DFT results

Formula & Space group & System & Theory & Calculated energy gap [eV] \\
\hline
Zr3NbMg2C2 & P3m1 & P3m1 order with 17% unlike pairs & HSE03 & 0.0 \\